## Ca9Mg9Pd16Au2Si18 [P1, No. 1], intermediate pair
r²SCAN results
remark: doubtful
interaction energy of the pair (negative for attraction): 0.026 eV

## Ni3Cu [P4/mmm, No. 123], (110) face, 7.0-Å-thick slab
r²SCAN results
density of states within about 0.2 eV of the Fermi level: 1.163 states/eV per atom
spin polarisation near the Fermi level: -74.75 %
largest spin moment on one atom: 0.865 μB